First-principles data

compound; symmetry; case; functional; computed direct gap Eg,dir [eV]; experiment
ordered PbS0.2Te0.8 (010); C2/m; 6.7 Å thick film; r2SCAN meta-GGA; 0.411; -
GaAl4P2As3; Imm2; (100) surface, 7.9 Å film; HSE12; 2.629; -
NaAcPo2 (11-20); R-3m; 12.0 Å thick film; HSE06 hybrid DFT; 1.672; -
Rb2H2Te (010); C2/c; 11.8 Å thick film; DFT (PBEsol); 2.369; -
cubic Rb2PdI6 (111); -; 6.4 Å thick film; HSEsol; 1.181; -
CaTlBr3; P21/m; nanosheet, 1L nanosheet; r²SCAN+rVV10; 4.375; -
MgO (11-20); P63mc; 8.1 Å thick film; HISS; 5.307; bulk MgO (magnesia, Fm-3m): band gap 7.8 eV
InSnI3 (110); C2/m; 12.9 Å thick film; HSE06 hybrid DFT; 2.436; -
ordered Mg0.5Cd0.5S (010); Pmc21; 14.1 Å thick film; HISS; 3.782; -
Zn2CdS3; Cmc21; -; DFT (PBEsol); 1.697; -
YScCSe (11-20); P63mc; 5.4 Å thick film; HSE06 hybrid DFT; 1.082; -
ordered ZnSe0.6Te0.4 (11-20); R3m; 8.2 Å thick film; HSEsol; 2.560; -